Computed values

crystal, space group, system, theory, remark, result
monoclinic gallium oxide, -, "Ga vacancy, net charge +2, electron spin 3/2, host Ga site with 4 bonds to O averaging 1.84 Å, symmetry close to C1", HSE06, "a lower, rearranged state exists; the state is in doubt; the ground state is unsure", total net spin on gallium atoms -0.05 electrons; total net spin on oxygen atoms 3.05 electrons
wurtzite GaN, P63mc, "O on N's site next to a vacancy of Ga, charge -1, spin 1/2, about C1 symmetry", DD-PBE0 on HSE06 geometries, -, total net spin on gallium atoms -0.01 electrons; total net spin on nitrogen atoms 1.01 electrons; total net spin on oxygen atoms 0.00 electrons
IGZO, "P2/m, #10", "Li dopant on a Zn site, Ga and Zn ordered in rows, charge +1, spin 1, about C1 symmetry", HSE06, -, total net spin on gallium atoms -0.04 electrons; total net spin on indium atoms -0.01 electrons; total net spin on lithium atoms -0.01 electrons; total net spin on oxygen atoms 2.04 electrons; total net spin on zinc atoms 0.01 electrons